Q: What does r2SCAN give for MgIrPtB in Amm2, #38 (remark: metallic, and in good metals electrons carry most of the heat)?
A: The bulk over shear modulus is 1.98, the longitudinal sound speed is 4.96 km/s, the transverse sound speed is 2.72 km/s, the mean sound speed is 3.04 km/s, the Debye temperature is 383 K and the minimum lattice thermal conductivity is 1.0 W/(m K).

Q: What does r2SCAN+U+rVV10 give for TlHgVCl<sub>4</sub> in P2<sub>1</sub>/m, #11?
A: The volume is 29.9 Å³/atom.

Q: What does r2SCAN+rVV10 give for C<sub>14</sub>H<sub>12</sub>Cl<sub>2</sub>N<sub>2</sub>O<sub>2</sub>Os in C2/c, #15?
A: The hole mass (at 15° from [10−1]) is 35 m_e and the hole mass (at 24° from [101]) is 48 m_e.

Q: What does r2SCAN give for HgCr5Se8 in C2/m?
A: The nearest neighbours (Cr–Se) is 2.46 Å and the nearest neighbours (Hg–Se) is 3.49 Å.

Task: estimate the r2SCAN+rVV10 result for PtSnS<sub>3</sub> in Pnma, #62.
Answer: reflectance (450 nm) 43 %, reflectance (550 nm) 43 %, reflectance (633 nm) 40 % and reflectance (650 nm) 39 %

Task: estimate the r2SCAN+rVV10 result for La<sub>6</sub>Ge<sub>2</sub>AsSe<sub>3</sub> in C2/m, #12.
Answer: volume 29.4 Å³/atom

Task: estimate the r2SCAN result for Ba<sub>2</sub>Zn<sub>6</sub>In in P-3m1, #164.
Answer: reflectance (450 nm) 65 %, reflectance (550 nm) 63 %, reflectance (633 nm) 69 % and reflectance (650 nm) 69 %

Q: What does r2SCAN+rVV10 give for C<sub>8</sub>H<sub>9</sub>BF<sub>5</sub>NS in P-1, #2?
A: The electrons per atom (filled shells, C 2p) is 2.5, the band centre from the valence band top (filled shells, C 2p) is -5.66 eV, the electrons per atom (filled shells, H 1s) is 0.7, the band centre from the valence band top (filled shells, H 1s) is -4.73 eV, the electrons per atom (filled shells, B 2p) is 2.2 and the band centre from the valence band top (filled shells, B 2p) is -2.74 eV.

Task: estimate the r2SCAN result for Sr<sub>4</sub>SnO<sub>6</sub> in R-3c, #167.
Answer: electron mass (in the ab plane) 0.38 m_e and electron mass (along c) 0.37 m_e

Task: estimate the r2SCAN result for Y2IrAl3 in P63/mmc.
Answer: bulk modulus 112 GPa

Q: What does r2SCAN+rVV10 give for Ca<sub>3</sub>InP in C2/m, #12?
A: The states at the Fermi level per eV per atom of its element (Ca 3d) is 0.20, the states at the Fermi level per eV per atom of its element (In 5s) is 0.021, the states at the Fermi level per eV per atom of its element (In 5p) is 0.68 and the states at the Fermi level per eV per atom of its element (P 3p) is 0.048.

Task: estimate the HSE06 result for LaFeIrSi2 in I-4m2.
Answer: calculated band gap 0.00 eV